Simulation summary

1. bare amorphous InGaZnO4, Si atom (bonded to N and 3 C; one of 2 alike) of intact adsorbed SiMe3(NHSiMe3), coverage 0.86 per nm²: PBEsol ΔSCF on r2SCAN+rVV10 geometries (remark: its lab check passed, but had no case like this; one small patch, and a learned potential made the glass; a bond of the surface opens) Si 2p3/2 BE (vs. E_vac of the adsorbate-free surface, one-point calibration to experiment) 106.58 eV
2. gaseous AlCl2F, N2 bath gas at 100 Pa, reactant at 10 Pa: unimolecular rate theory on CCSD(T)//PBE0-D3(BJ) (remark: the same calculation in ωB97M-V missed its lab check on main-group rates) decadic logarithm of the maximum total rate coefficient for single-step unimolecular decomposition in s⁻¹ at 100 °C -52.8, decadic logarithm of the maximum total rate coefficient for single-step unimolecular decomposition in s⁻¹ at 200 °C -38.9, decadic logarithm of the maximum total rate coefficient for single-step unimolecular decomposition in s⁻¹ at 300 °C -30.0, decadic logarithm of the maximum total rate coefficient for single-step unimolecular decomposition in s⁻¹ at 400 °C -23.7
3. the gas-phase dissociation SnFBr2 → SnBr2 + F: ωB97M-V//ωB97X-D3(BJ) (remark: not checked against measurements) BDE(0 K) 3.00 eV
4. Pca2₁ ZrO2 with 25% Ce on the cation sites, cell and ions relaxed to zero stress, single Zr24Ce8O64 SQS cell, single-domain state, 1 along the long axis, 3 along P measured from the fluorite phase: HSE (remark: not checked against measurements; the polar phase is strongly distorted; functionals disagree widely) piezoelectric stress constant e33 -0.56 C/m²
5. the gas-phase reaction Al(iPr-amd)(CH3)2 → Al(CH3CH(CH2)NC(CH3)NCH(CH3)CH3)(CH3) + CH4, iPr-amd: N,N'-diisopropylacetamidinate: r2SCAN-D4//PBE0-D3(BJ) (remark: not checked against measurements) molar reaction enthalpy at 298 K 133.4 kJ/mol
6. ZrO2 with the monoclinic P21/c structure and 12.5% cationic substitution by Ti, εxx = εyy = -2% referred to the polar phase's (001) plane, this phase's own lowest-energy orientation, one SQS realization, Zr28Ti4O64: DFT-LDA (remark: not checked against measurements) tr(ε^S)/3 (static, relative) 20.6, static ε^S33 in the film frame, long axis along the normal and twofold axis in the plane 16.6, ε∞ (mean) 5.60, smallest principal component of the clamped static dielectric tensor 16.4, middle eigenvalue of the static dielectric tensor at fixed strain 22.1, highest principal component of the static clamped-strain permittivity 23.2
7. amorphous Al2O3 surface at a coverage of 7.2 OH per nm², C atom (bonded to 2 H and 2 C; one of 2 alike) of intact adsorbed BuOH, at a coverage of 0.90/nm²: r2SCAN ΔSCF on r2SCAN+rVV10 geometries (remark: not checked against measurements; one small patch, and a learned potential made the glass; the surface is metastable, as it has a lower form) core-level C 1s binding-energy shift (relative to C bonded to 2 H and 2 C in gaseous BuOH, 1.52 and 1.52 Å from its heavy neighbours) -0.02 eV, initial-state part of the C 1s shift (relative to C bonded to 2 H and 2 C in gaseous BuOH, 1.52 and 1.52 Å from its heavy neighbours) 0.86 eV, final-state (screening) part of the C 1s shift (relative to C bonded to 2 H and 2 C in gaseous BuOH, 1.52 and 1.52 Å from its heavy neighbours) -0.88 eV
8. a-SiO2 with a surface OH coverage of 4.1 per nm², reaction O-[C3H9Si]* + Si2Cl6 → O-Si(SiCl3)Cl2* + [C3H9Si]Cl at a full inhibitor layer of (dimethylamino)trimethylsilane (bound by SiMe3(NMe2) + H* → SiC3H9* + C2H7N; 2.8 per nm²), less one molecule per cell,, 1.45 nm² periodic slab model: HSE06-D3(BJ)//r2SCAN+rVV10 (remark: not checked against measurements; a higher saddle may lie on the way; one patch of a glass that a learned potential made; the slab has a lower form) apparent barrier (transition state vs. separated reactants) 1.91 eV, activation energy from the adsorbed state 2.60 eV
9. bare TiN(100) vs. amorphous SiO2 (4.1 OH nm⁻²), initial uptake of WCl5 after the inhibitor (dimethylamino)trimethylsilane (100 Pa; a layer with a one-molecule gap in each cell wherever it stays), p_precursor = 10 Pa: transition-state theory on r2SCAN+rVV10 (no better than guessing on published processes) (remark: this method missed its lab check on sticking probabilities; first steps on ideal surfaces, not a film's selectivity; one patch of a glass that a learned potential made; the slab has a lower form; this approach missed its lab check on selectivity) log₁₀ of the uptake-rate ratio of TiN(100) to SiO2 at 250 °C 2.9
10. reaction Al(acac)I* → AlI* + acac* on Al-terminated θ-CuAl2(001), acac: acetylacetonate: r2SCAN+rVV10//rev-vdW-DF2 (remark: this method puts whole depositions too far uphill; the surface itself rearranges) reaction energy at infinite separation of the adsorbed species 0.54 eV
11. second transition state in the aqueous cleavage of the Si-H bond of Si(SiH3)2(OH)-H (a cluster model of silicon) by OH⁻, 3 further explicit waters, etchant at 1 mol/L, associative path; at this point: Si-H breaks and 2 H transfers: B3LYP-D4/C-PCM r(Si–H_leaving) 2.528 angstrom, magnitude of the imaginary frequency ν‡ 1152 cm-1
12. gaseous W(NtBu)(NMe2), name: (tert-butylimido)(dimethylamido)tungsten: binary-encounter-Bethe (BEB) theory on Hartree-Fock orbitals with an ωB97M-V threshold (remark: not checked against measurements; its ionization threshold is unsure; Hartree-Fock's electronic state may differ from DFT's; a ground state's spin is unsure) 50 eV total electron ionisation (EI) cross-section 24.0 Å², 70 eV total electron ionisation (EI) cross-section 25.4 Å², 100 eV total electron ionisation (EI) cross-section 24.7 Å², 200 eV total electron ionisation (EI) cross-section 19.7 Å², 500 eV total electron ionisation (EI) cross-section 11.5 Å², 1000 eV total electron ionisation (EI) cross-section 7.00 Å²